DFT results

At the r2SCAN+D3(BJ) level, C7H11NO4 (space group P2_1, #4) (under an applied pressure of 1 GPa) shows an a-axis length of 4.496 Å, a b-axis length of 14.41 Å, a cell parameter along the c axis of 5.336 Å, a crystal density of 1.680 g cm⁻³, an average distance from each atom to its closest neighbor of 1.086 Å and a shortest N–neighbor distance in the first coordination shell of 1.332 Å.
At the PBEsol level, PbSnSeTe (space group I-4m2, #119) shows an a-axis length of 6.221 Å, a cell parameter along the c axis of 12.38 Å, a crystal density of 7.380 g cm⁻³ and an average distance from each atom to its closest neighbor of 3.017 Å.